Calculated properties

amorphous In-Ga-Zn-O (In:Ga:Zn = 1:4:1), Zn atom (bonded to 4 O at 1.91 to 2.33 Å), defect-free, quenched sample 3
functional: r2SCAN with semicore states
remark: such values missed their lab check; a learned potential made the glass
electric quadrupole interaction constant C_Q(⁶⁷Zn): -44.9 MHz

amorphous In-Ga-Zn-O (In:Ga:Zn = 1:1:4), Zn atom (bonded to 4 O; 2.35 Å from the defect) at an O vacancy holding one H (charge -1; as H on metal; the missing O was bonded to 1 In and 2 Zn; nearest metals Zn at 1.6 Å, Zn at 1.8 Å, In at 1.8 Å, Zn at 2.8 Å and In at 2.9 Å)
functional: HSE06 on r2SCAN geometries
remark: such values missed their lab check; a learned potential made the glass; metals trap two of the electrons, and in HSE06 such forms are almost never as stable as charge +1
electric quadrupole interaction constant C_Q(⁶⁷Zn): 13.3 MHz

amorphous gallium zinc oxide with an atomic Ga:Zn ratio of 2:1, Zn atom (bonded to 4 O; to 5 O without the defect; 2.83 Å from the defect) at an O vacancy holding two H (charge +2; as one H on metal and a hydroxyl; the missing O was bonded to 2 Ga and 1 Zn; nearest metals Ga at 1.7 Å, Zn at 2.0 Å, Ga at 2.5 Å, Zn at 2.9 Å and Ga at 3.1 Å)
functional: HSE06 on r2SCAN geometries
remark: such values missed their lab check; a learned potential made the glass; includes a lasting rearrangement of the glass
electric quadrupole interaction constant C_Q(⁶⁷Zn): 24.4 MHz

amorphous In-Ga-Zn-O (In:Ga:Zn = 2:1:1), Zn atom (bonded to 4 O; 3.89 Å from the defect) at an O vacancy (charge +2; the missing O was bonded to 1 In, 2 Ga and 1 Zn; nearest metals Ga at 2.1 Å, Ga at 2.3 Å, In at 2.7 Å, Ga at 3.0 Å and Zn at 3.0 Å)
functional: HSE06 on r2SCAN geometries
remark: such values missed their lab check; a learned potential made the glass; includes a lasting rearrangement of the glass
electric quadrupole interaction constant C_Q(⁶⁷Zn): 21.3 MHz

amorphous In-Ga-Zn-O (In:Ga:Zn = 5:1:6), Zn atom (bonded to 5 O; to 6 O without the defect; 3.53 Å from the defect) at an O vacancy (charge +2; the missing O was bonded to 1 In, 1 Ga and 2 Zn; nearest metals Zn at 1.9 Å, Zn at 2.2 Å, Ga at 2.4 Å, In at 2.6 Å and Zn at 3.1 Å)
functional: HSE06 on r2SCAN geometries
remark: such values missed their lab check; a learned potential made the glass
electric quadrupole interaction constant C_Q(⁶⁷Zn): 21.2 MHz

amorphous indium zinc oxide with an atomic In:Zn ratio of 1:3, Zn atom (bonded to 4 O; 3.69 Å from the defect) at an O vacancy holding one H (charge +1; as H on metal; the missing O was bonded to 1 In and 3 Zn; nearest metals Zn at 1.7 Å, Zn at 2.2 Å, In at 2.2 Å, Zn at 2.5 Å and Zn at 3.2 Å)
functional: HSE06 on r2SCAN geometries
remark: such values missed their lab check; a learned potential made the glass
electric quadrupole interaction constant C_Q(⁶⁷Zn): 18.0 MHz

amorphous In-Ga-Zn-O (In:Ga:Zn = 5:1:3), Zn atom (bonded to 4 O; 3.90 Å from the defect) at an O vacancy holding one H (charge +1; as H on metal; the missing O was bonded to 4 In; nearest metals In at 2.0 Å, In at 2.0 Å, In at 2.3 Å, In at 3.6 Å and In at 3.6 Å)
functional: LAK on r2SCAN geometries
remark: such values missed their lab check; a learned potential made the glass
electric quadrupole interaction constant C_Q(⁶⁷Zn): 14.5 MHz

amorphous In-Zn oxide (In:Zn = 1:5), Zn atom (bonded to 4 O at 1.85 to 2.04 Å), defect-free, quenched sample 3
functional: r2SCAN with semicore states
remark: such values missed their lab check; a learned potential made the glass; the sign means little, as η is near 1
electric quadrupole interaction constant C_Q(⁶⁷Zn): -22.2 MHz

amorphous In-Ga-Zn-O (In:Ga:Zn = 1:1:2), Zn atom (bonded to 4 O; 3.84 Å from the defect) at an O vacancy holding one H (charge -1; as H on metal; the missing O was bonded to 1 In, 1 Ga and 2 Zn; nearest metals In at 2.0 Å, Zn at 2.0 Å, Zn at 2.1 Å, Ga at 2.2 Å and Zn at 3.4 Å)
functional: HSE06 on r2SCAN geometries
remark: such values missed their lab check; a learned potential made the glass; metals trap two of the electrons, and in HSE06 such forms are almost never as stable as charge +1
electric quadrupole interaction constant C_Q(⁶⁷Zn): 25.3 MHz

amorphous Ga-Zn oxide (Ga:Zn = 1:5), Zn atom (bonded to 4 O; to 5 O without the defect; 2.29 Å from the defect) at an O vacancy holding one H (charge +1; as H on metal; the missing O was bonded to 5 Zn; nearest metals Zn at 1.9 Å, Zn at 2.3 Å, Zn at 2.3 Å, Zn at 2.4 Å and Zn at 2.7 Å)
functional: HSE06 on r2SCAN geometries
remark: such values missed their lab check; a learned potential made the glass
electric quadrupole interaction constant C_Q(⁶⁷Zn): -22.5 MHz

amorphous Ga-Zn oxide (Ga:Zn = 1:1), Zn atom (bonded to 4 O; 3.79 Å from the defect) at an O vacancy holding one H (charge +1; as H on metal; the missing O was bonded to 1 Ga and 3 Zn; nearest metals Zn at 1.7 Å, Zn at 2.0 Å, Ga at 2.1 Å, Zn at 2.9 Å and Ga at 3.4 Å)
functional: HSE06 on r2SCAN geometries
remark: such values missed their lab check; a learned potential made the glass
electric quadrupole interaction constant C_Q(⁶⁷Zn): -23.7 MHz

amorphous In-Zn oxide (In:Zn = 2:1), Zn atom (bonded to 5 O at 1.99 to 2.24 Å), defect-free, quenched sample 7
functional: r2SCAN with semicore states
remark: such values missed their lab check; a learned potential made the glass
electric quadrupole interaction constant C_Q(⁶⁷Zn): 12.3 MHz

amorphous gallium zinc oxide with an atomic Ga:Zn ratio of 1:2, Zn atom (bonded to 3 O; to 4 O without the defect; 2.74 Å from the defect) at an O vacancy (charge +2; the missing O was bonded to 1 Ga and 3 Zn; nearest metals Zn at 2.5 Å, Zn at 2.7 Å, Zn at 2.8 Å, Zn at 2.9 Å and Ga at 3.0 Å)
functional: LAK on r2SCAN geometries
remark: such values missed their lab check; a learned potential made the glass; includes a lasting rearrangement of the glass; the sign means little, as η is near 1
electric quadrupole interaction constant C_Q(⁶⁷Zn): 50.3 MHz

amorphous indium zinc oxide with an atomic In:Zn ratio of 1:1, Zn atom (bonded to 4 O; 2.40 Å from the defect) at interstitial H (charge +1; as a hydroxyl; nearest metals In at 2.4 Å, Zn at 2.4 Å, In at 2.7 Å, Zn at 2.7 Å and In at 2.7 Å)
functional: LAK on r2SCAN geometries
remark: such values missed their lab check; a learned potential made the glass
electric quadrupole interaction constant C_Q(⁶⁷Zn): 18.4 MHz

amorphous In-Ga-Zn oxide (In:Ga:Zn = 3:2:1), Zn atom (bonded to 4 O; 3.46 Å from the defect) at an O vacancy holding one H (charge +1; as H on metal; the missing O was bonded to 2 In and 1 Ga; nearest metals In at 1.9 Å, In at 2.1 Å, Ga at 2.7 Å, Ga at 3.1 Å and Ga at 3.4 Å)
functional: LAK on r2SCAN geometries
remark: such values missed their lab check; a learned potential made the glass
electric quadrupole interaction constant C_Q(⁶⁷Zn): 23.2 MHz

amorphous In-Ga-Zn-O (In:Ga:Zn = 2:3:1), Zn atom (bonded to 4 O; 2.87 Å from the defect) at an O vacancy (charge 0; the missing O was bonded to 2 In and 1 Ga; nearest metals Ga at 1.5 Å, In at 2.4 Å, In at 2.5 Å, Zn at 2.9 Å and Ga at 2.9 Å)
functional: r²SCAN
remark: such values missed their lab check; a learned potential made the glass
electric quadrupole interaction constant C_Q(⁶⁷Zn): 17.1 MHz
quadrupole asymmetry parameter η: 0.43

amorphous gallium zinc oxide with an atomic Ga:Zn ratio of 5:1, Zn atom (bonded to 4 O; 2.74 Å from the defect) at an O vacancy with one H 2.9 Å away (charge -1; as H on metal; the missing O was bonded to 3 Ga; the metals nearest to the vacant site are Ga at 1.5 Å, Ga at 1.6 Å, Ga at 2.1 Å, Ga at 3.1 Å and Ga at 3.5 Å)
functional: HSE06 on r2SCAN geometries
remark: such values missed their lab check; a learned potential made the glass; metals trap two of the electrons
electric quadrupole interaction constant C_Q(⁶⁷Zn): 21.3 MHz

amorphous In-Ga-Zn oxide (In:Ga:Zn = 1:3:6), Zn atom (bonded to 4 O; 3.65 Å from the defect) at interstitial H (charge +1; as a hydroxyl; nearest metals Ga at 2.4 Å, Ga at 2.5 Å, Zn at 2.6 Å, Zn at 2.7 Å and Ga at 2.9 Å)
functional: r²SCAN
remark: such values missed their lab check; a learned potential made the glass
electric quadrupole interaction constant C_Q(⁶⁷Zn): 23.9 MHz
quadrupole asymmetry parameter η: 0.55

amorphous In-Ga-Zn-O (In:Ga:Zn = 2:1:2), Zn atom (bonded to 4 O; 2.44 Å from the defect) at interstitial H (charge +1; as a hydroxyl; nearest metals Ga at 2.4 Å, Zn at 2.4 Å, Ga at 2.9 Å, Zn at 3.0 Å and In at 3.3 Å)
functional: LAK on r2SCAN geometries
remark: such values missed their lab check; a learned potential made the glass
electric quadrupole interaction constant C_Q(⁶⁷Zn): -18.3 MHz

amorphous In-Ga-Zn-O (In:Ga:Zn = 4:1:1), Zn atom (bonded to 4 O; 3.44 Å from the defect) at an O vacancy (charge 0; the missing O was bonded to 3 In; nearest metals In at 1.7 Å, In at 2.1 Å, In at 2.5 Å, In at 3.1 Å and In at 3.1 Å)
functional: LAK on r2SCAN geometries
remark: such values missed their lab check; a learned potential made the glass; it may ionize in a larger cell
electric quadrupole interaction constant C_Q(⁶⁷Zn): -23.8 MHz

amorphous InGaZnO4 (cooled at 270 K/ps), Zn atom (bonded to 4 O and 1 H; to 4 O without the defect; 1.88 Å from the defect) at an O vacancy with one H 2.1 Å away (charge -1; as H on metal; the missing O was bonded to 1 Ga and 3 Zn; the metals nearest to the vacant site are Ga at 1.7 Å, Zn at 1.8 Å, Zn at 2.0 Å, Zn at 2.6 Å and Zn at 2.7 Å)
functional: r²SCAN
remark: such values missed their lab check; a learned potential made the glass; it may ionize in a larger cell; metals trap two of the electrons, and in HSE06 such forms are almost never as stable as charge +1; includes a lasting rearrangement of the glass
electric quadrupole interaction constant C_Q(⁶⁷Zn): -21.2 MHz
quadrupole asymmetry parameter η: 0.56

amorphous In-Ga-Zn oxide (In:Ga:Zn = 1:2:1), Zn atom (bonded to 4 O; 3.67 Å from the defect) at interstitial H (charge -1; as a hydroxyl; nearest metals Ga at 2.4 Å, Ga at 2.5 Å, In at 3.1 Å, Ga at 3.3 Å and Ga at 3.3 Å)
functional: LAK on r2SCAN geometries
remark: such values missed their lab check; a learned potential made the glass; metals trap two of the electrons, and in HSE06 such forms are almost never as stable as charge +1; includes a lasting rearrangement of the glass
electric quadrupole interaction constant C_Q(⁶⁷Zn): 23.2 MHz

amorphous In-Ga-Zn oxide (In:Ga:Zn = 2:1:3), Zn atom (bonded to 4 O; 3.33 Å from the defect) at an O vacancy (charge 0; the missing O was bonded to 1 In and 2 Zn; nearest metals Zn at 1.2 Å, In at 1.8 Å, Zn at 2.5 Å, Zn at 3.3 Å and Zn at 3.3 Å)
functional: LAK on r2SCAN geometries
remark: such values missed their lab check; a learned potential made the glass
electric quadrupole interaction constant C_Q(⁶⁷Zn): -28.2 MHz

amorphous indium zinc oxide with an atomic In:Zn ratio of 1:2, Zn atom (bonded to 4 O; 3.59 Å from the defect) at an O vacancy holding one H (charge +1; as H on metal; the missing O was bonded to 2 In and 2 Zn; nearest metals Zn at 1.9 Å, In at 2.0 Å, Zn at 2.3 Å, In at 2.4 Å and Zn at 3.3 Å)
functional: r²SCAN
remark: such values missed their lab check; a learned potential made the glass
electric quadrupole interaction constant C_Q(⁶⁷Zn): -15.6 MHz
quadrupole asymmetry parameter η: 0.59

amorphous In-Ga-Zn oxide (In:Ga:Zn = 3:1:1), Zn atom (bonded to 4 O; 2.98 Å from the defect) at an O vacancy with one H 3.6 Å away (charge -1; as H on metal; the missing O was bonded to 2 In and 1 Zn; the metals nearest to the vacant site are In at 1.6 Å, In at 2.1 Å, In at 2.2 Å, Zn at 2.6 Å and Zn at 3.1 Å)
functional: r²SCAN
remark: such values missed their lab check; a learned potential made the glass; it may ionize in a larger cell; metals trap two of the electrons, and in HSE06 such forms are almost never as stable as charge +1
electric quadrupole interaction constant C_Q(⁶⁷Zn): 20.8 MHz
quadrupole asymmetry parameter η: 0.89